{"compound": "a-InGaZnO4 model prepared by cooling at 3 K/ps", "system": "In atom (bonded to 6 O; 3.69 Å from the defect) at an O vacancy holding one H (charge -1; as H on metal; the missing O was bonded to 1 In, 1 Ga and 2 Zn; nearest metals Ga at 1.7 Å, Zn at 1.9 Å, In at 2.4 Å, Zn at 2.5 Å and Ga at 3.5 Å)", "method": "HSE06 on r2SCAN geometries", "remark": "such values missed their lab check, which had only other elements; a learned potential made the glass; it may ionize in a larger cell; metals trap two of the electrons, and in HSE06 such forms are almost never as stable as charge +1", "¹¹⁵In nuclear quadrupole coupling constant (C_Q) [MHz]": -158}